Calculated properties

| Crystal | Symmetry | System | Method | Remark | Result |
|---|---|---|---|---|---|
| Ga3AlSb4 (gallium aluminum antimonide) | Amm2 | - | DFT-PBEsol | - | lattice parameter a 4.337 Å; b lattice parameter 8.668 Å; c-axis lattice parameter 12.23 Å |
| Pt3SeTe5 | P31m | (10-10) surface, 18.1 Å film | DFT (r2SCAN) | - | average distance from each atom to its closest neighbor 2.596 Å; film thickness measured between the outermost atomic centers 16.19 Å; minimum atomic pair distance r_min 2.466 Å |
| Rb2PdO2 (rubidium palladium oxide) | Cmc21 | - | DFT (r2SCAN) | - | calculated minimum direct band gap 1.536 eV |
| CdZn5Te6 | P-4m2 | Li substituting for Zn (site 3 of 3), 1 in 10 | hybrid DFT (HSE06) | doubtful: it includes the strain energy of another functional's geometry | substitution energy E_sub 0.46 eV |
| Li2MgZrSe4 (lithium magnesium zirconium selenide) | P2/m | - | DFT-PBEsol | - | atomic volume 20.0 Å³/atom |
| Ga2RaSiSe6 | P1 | neutral H interstitial, simulation box of 30 atoms | r2SCAN0 | doubtful | calculated largest gap near E_F 2.635 eV |
| GaBaSbF(100) | P4/nmm | film 9.6 angstroms in thickness | hybrid DFT (HSE06) | doubtful: it includes the strain energy of another functional's geometry | specific surface energy 0.30 J/m^2 |
| Ta-Nb-Mo compound TaNb2Mo3 | Amm2 | - | hybrid DFT (HSE06) | - | density of states within about 0.2 eV of the Fermi energy 0.587 states/eV per atom |
| Cu3Au-type Cu3Pd | - | Cr replacing Pd, 1 in every 8 substituted | DFT (r2SCAN) | - | substitution energy E_sub 1.05 eV |
| W-Mo-Ir-Ag compound WMoIrAg | Pmm2 | - | BEEF-vdW | - | density of states within about 0.4 eV of the Fermi energy 0.751 states/eV per atom |
| Co7Cu | R-3m | - | DFT-PBEsol | - | density of states within about 0.4 eV of the Fermi energy 1.047 states/eV per atom; electron spin polarization in an energy window around E_F -60.02 %; Hill shear modulus 107.2 GPa; Young's modulus (Voigt–Reuss–Hill average) 278.3 GPa; elastic stiffness constant C11 410.9 GPa; elastic stiffness constant C12 164.8 GPa |
| wurtzite-stannite HgCu2SiS4 | - | - | PET-OMat-S (machine-learned potential) | - | enthalpy of formation -0.39 eV/atom |